NpS (space group Fm-3m), +0.8% biaxial strain parallel to (001) | GGA-PBEsol (remark: doubtful) | energy relative to the unstrained cell 2.200 meV/atom